We ran r2SCAN+rVV10 on Na₃ThPu₂Se₆ (C2/m) and found that its distance between the nearest thorium and selenium atoms is 2.92 angstrom, its distance between the nearest plutonium and selenium atoms is 2.96 angstrom and its distance between the nearest sodium and selenium atoms is 3.01 angstrom. When BaAuF₄ (I4/mcm) is calculated with DFT (r2SCAN), the in-plane (ab) electron effective mass is 25 m0. We ran r2SCAN+rVV10 on AuTa₂F₁₂ (P1̄) and found that its theoretical smallest direct gap is 2.08 eV and its theoretical electronic band gap Eg with SOC included is 1.44 eV. We ran DFT (r2SCAN) on SrTcN3 (C2/c) and found that its ΔE(VB1–VB2) is 0.04 eV. We ran DFT (r2SCAN) on Ca₂Cu₃Ga (P6₃/mmc) and found that its shear elastic modulus is 36.1 GPa, its Young's modulus of elasticity is 92.4 GPa, its negative ratio of transverse to axial strain is 0.28, its D_calc is 5.33 g/cm³, its B is 70.0 GPa and its AU is 0.05. When CaCoAs₂O₇ (P2₁/c) is calculated with r2SCAN+U, the m*h,∥c is 7.7 m0 and the b-axis hole mass mh,b is 21 m0. When CaC2O4 (Pmna) is calculated with hybrid DFT (HSE06), the theoretical bandgap energy is 4.93 eV. When LaPt₂Ga₃ (Cmcm) is calculated with DFT (r2SCAN), the average Bader volume of La is 22.7 Å³, the average Bader volume of Pt is 22.1 Å³ and the average Bader volume of Ga is 15.2 Å³. When NaZnP (P4/nmm) is calculated with DFT (r2SCAN), the mean Bader effective charge QB of Na is 0.83 e, the mean Bader effective charge QB of Zn is 0.58 e and the mean Bader effective charge QB of P is -1.41 e. We ran DFT (r2SCAN) on Y6Ag5Sb (Immm) and found that its ε2 at 3 eV excluding the intraband (Drude) term is 9.2 and its ε2 at 5 eV excluding the intraband (Drude) term is 5.3. When Ni₇Ga (P6̄m2) is calculated with DFT (r2SCAN), the CIE 1976 lightness is 85, the colour parameter a* is -2, the CIELAB yellow-blue coordinate b* is 5 and the C*ab is 5. We ran DFT (r2SCAN) on PrNbO4 (C2/c) and found that its C11 is 180 GPa, its C12 is 51.3 GPa, its C13 is 119 GPa, its C22 is 186 GPa, its C23 is 96.9 GPa and its C33 is 253 GPa.